Calculated properties

Q: What does r2SCAN + T-matrix give for a Na-on-Si substitution (Na_Si) in β-N4Si3 (charge state -3) (remark: not checked against measurements; the defect's scattering is probably a little low; a weak resonance can come from the cell's size; this method makes the pure crystal's conductivity far too high)?
A: The resonance frequency for phonon scattering is 4.0 THz.

Task: estimate the GGA-PBEsol result for the band of the antisymmetric C-H stretch of CH3 bonded to N (the lower in wavenumber of 2 such; 3 modes per cell) at the reacting site after the step O-Hf(C5H5)(NMe2)2* → O-HfH(C5H5)(NMe2)* + MeN=CH2 (earlier: HfCp(NMe2)3 binds at O-H and loses NMe2 as HNMe2) on α-cristobalite SiO2(101) with a single-silanol density of 4.9 nm⁻² (lateral cell size 1.6 nm²) (remark: the product may have lower forms).
Answer: bond length averaged over the stretching bonds 1.110 Å